{"compound": "first transition state in the aqueous cleavage of the Si-O bond of SiH(OSiH3)2-OSiH3 (a cluster model of hydrogen silsesquioxane) by HF", "system": "3 further explicit waters, etchant at 1 mol/L, associative path; at this point: Si-F forms and H transfer", "method": "ωB97M-V/SMD//B3LYP-D4", "Si-O Wiberg bond order (bond to the leaving group)": 0.67, "intrinsic atomic orbital charge on the central Si [e]": 1.64, "intrinsic atomic orbital charge on the leaving O [e]": -1.00, "Si-F Wiberg bond order (forming bond)": 0.25}
{"compound": "Os-Al compound OsAl", "space_group": "Pm-3m", "system": "randomly located aluminum vacancy defects (V_Al), 6.1 per 100 lattice sites, or 12% of the Al sites", "method": "GGA-PBEsol", "shortest distance from Al to the nearest Al [Å]": 2.66, "shortest distance from Al to the nearest Os [Å]": 2.45, "shortest distance from Os to the nearest Os [Å]": 2.33}
{"compound": "gallium nitride", "system": "P_{N}–F_{i} pair, charge +3", "method": "r²SCAN", "remark": "such values missed their lab check, which had only other elements", "initial-state Ga 2p binding-energy shift from the perfect crystal (one atom 4.1 Å from the defect's centre) [eV]": 0.88, "initial-state Ga 2p binding-energy shift from the perfect crystal (one atom 4.8 Å from the defect's centre) [eV]": 1.84}
{"compound": "aqueous [Ru(CH4N2O)(H2O)5]³⁺", "system": "octahedral, doublet, ligand bound by 1 carbonyl O; ligand, in any protonation state: urea", "method": "ωB97M-V/SMD//B3LYP-D4 with no outer waters", "Wiberg bond order from Ru to the ligand's carbonyl O": 0.52, "lowest Wiberg bond order from Ru to water": 0.34, "highest Wiberg bond order from Ru to water": 0.39}
{"compound": "β-silicon nitride", "system": "C_{Si}–P_{Si} pair, charge 0, spin 1/2, about C1 symmetry, nucleus: Si with 4 N at 1.73 to 1.77 Å, 3.0 Å from the atom with the most spin", "method": "PBEsol on HSE06 geometries", "remark": "the isotropic part lacks core polarization", "isotropic ²⁹Si hyperfine coupling a [MHz]": -85.2, "axial ²⁹Si hyperfine coupling b (A∥ = a + 2b) [MHz]": -4.04}
{"compound": "amorphous In-Zn oxide (In:Zn = 1:3)", "system": "Zn atom (bonded to 4 O; 3.38 Å from the defect) at an O vacancy (charge +2; the missing O was bonded to 2 In and 2 Zn; nearest metals Zn at 1.8 Å, Zn at 2.4 Å, In at 2.6 Å, Zn at 2.6 Å and In at 2.7 Å)", "method": "r²SCAN", "remark": "not checked against measurements; a learned potential made the glass; without the cell's charged background, about 0.2 eV higher per unit of positive charge; with the core hole its sign may differ", "initial-state Zn 1s binding-energy shift (relative to its element's mean in the defect-free film) [eV]": -0.25, "initial-state Zn 1s binding-energy shift (relative to the same atom without the defect) [eV]": -0.05}
{"compound": "12.5% Si-substituted polar orthorhombic ZrO2 (Pca21) with layer-by-layer dopant filling of adjacent cation planes normal to a", "system": "stress-free, Zr28Si4O64 cell, uniform polarization reversal through the tetragonal structure", "method": "r²SCAN+rVV10", "remark": "not checked against measurements; the tetragonal structure is distorted; the reversed state isn't stable", "barrier to reach the tetragonal phase [meV per formula unit]": 10.2}
{"compound": "pseudomorphic Re overlayer on Pd(110)", "method": "r²SCAN+rVV10", "remark": "this method missed its lab check on wetting; the program warned about an electronic state; the slab's magnetism may be an artefact", "energy per atom to add monolayer 1 from the unstrained bulk metal (negative if it wets) [eV]": 1.63, "energy per atom to add monolayer 2 from the unstrained bulk metal [eV]": -0.36, "energy per atom to add monolayer 3 from the unstrained bulk metal [eV]": -0.10, "change in surface energy from the first monolayer, against the bulk metal [J/m²]": 2.44, "binding energy per atom of the first monolayer against free atoms (positive if bound) [eV]": 6.33, "energy per atom to bury the first monolayer under the substrate's top layer [eV]": -1.05}
{"compound": "free-standing (0001)-cut membrane of corundum-structured Ga2O3 (R-3c) comprising 10 cationic layers", "system": "indexed on a 5.0 × 5.0 × 13.4 Å cell, bare", "method": "r²SCAN on r²SCAN+rVV10 geometries", "remark": "not checked against measurements", "surface energy (mean of both faces) [J/m²]": 1.26, "energy relative to the bulk β (C2/m) phase [meV per cation]": 198.3, "energy of the crystal that it was cut from relative to the bulk β (C2/m) phase [meV per cation]": 28.6, "magnitude of the difference between its faces' vacuum levels [eV]": 0.00}
{"compound": "AlEt3 adsorbed on Ir(111), with a quarter layer of O in fcc hollows (2×2)", "system": "coverage 0.98 per nm², intact", "method": "rev-vdW-DF2", "remark": "not checked against measurements; counts from the monomer, though the vapour can be largely dimers; at best metastable, as a reacted form is lower in r2SCAN+rVV10", "adsorption energy (negative if bound) [eV]": -2.02}
{"compound": "Be-doped wurtzite ZnO with Be on 25% of cation sites", "system": "(0001) film at +1% biaxial strain, one quasi-random Zn36Be12O48 cell, single domain", "method": "GGA-PBEsol", "remark": "not checked against measurements", "elastic constant C11 [GPa]": 227, "elastic constant C12 [GPa]": 118, "elastic constant C13 [GPa]": 106, "elastic constant C33 [GPa]": 229, "elastic constant C44 [GPa]": 51}
{"compound": "amorphous SiO2 with 4.1 OH per nm²", "system": "inhibitor layer of chlorotrimethylsilane (bound by SiMe3Cl + H* → SiC3H9* + HCl), 1.45 nm² cell", "method": "rev-vdW-DF2//r²SCAN+rVV10", "remark": "r2SCAN+rVV10 missed its lab check on layers' densities and losses; one patch of a glass that a learned potential made; the slab has a lower form; this layer may not form", "reaction energy per added molecule (from 0 to 0.7 per nm²) [eV]": -0.31, "reaction energy per added molecule (from 0.7 to 1.4 per nm²) [eV]": -0.31, "reaction energy per added molecule (from 1.4 to 2.1 per nm²) [eV]": -0.07, "reaction energy per added molecule (from 2.1 to 2.8 per nm²) [eV]": 0.13, "reaction energy per added molecule (from 2.8 to 3.4 per nm²) [eV]": 0.43}